Simulation summary

Compound & Symmetry & Functional & Remark & Result \\
\hline
cerium uranium oxide (CeU₂O₆) & P3m1 & r2SCAN+U & - & largest site-resolved magnetic moment 1.65 μ_B; magnetization 0.00 T; energy by which FM order is favored over the best competing order -1.1 meV per magnetic atom \\
cobalt titanium vanadium sulfide (CoTiVS₄) & P1̄ & r2SCAN & - & largest site-resolved magnetic moment 2.05 μ_B; magnetization 0.00 T; energy by which FM order is favored over the best competing order -68 meV per magnetic atom \\
orthorhombic gadolinium chromite & - & r2SCAN & - & largest site-resolved magnetic moment 6.85 μ_B; magnetization 0.00 T; energy by which FM order is favored over the best competing order -31 meV per magnetic atom \\
sodium copper manganese selenide (NaCuMnSe₂) & P3m1 & r2SCAN & - & largest site-resolved magnetic moment 4.14 μ_B; magnetization 0.00 T; energy by which FM order is favored over the best competing order -89 meV per magnetic atom \\
Fe-Be compound FeBe₃ & Pmmn & r2SCAN & - & largest site-resolved magnetic moment 1.14 μ_B; magnetization 0.00 T; absolute DOS spin polarization at EF 0.0 %; energy by which FM order is favored over the best competing order -77 meV per magnetic atom \\
manganese iron silicide (Mn₅FeSi₂) & P4/mmm & r2SCAN & the magnetic order is undecided & largest site-resolved magnetic moment 3.50 μ_B; magnetization 1.02 T; absolute DOS spin polarization at EF 3 %; energy by which FM order is favored over the best competing order -83 meV per magnetic atom \\
CaAlIrO5 & C2/c & r2SCAN & - & largest site-resolved magnetic moment 0.73 μ_B; magnetization 0.00 T; energy by which FM order is favored over the best competing order -75 meV per magnetic atom \\
zirconium iron boride (Zr₃FeB₄) & Pmmm & PBE & - & largest site-resolved magnetic moment 0.77 μ_B; magnetization 0.05 T; absolute DOS spin polarization at EF 44 %; energy by which FM order is favored over the best competing order 3 meV per magnetic atom \\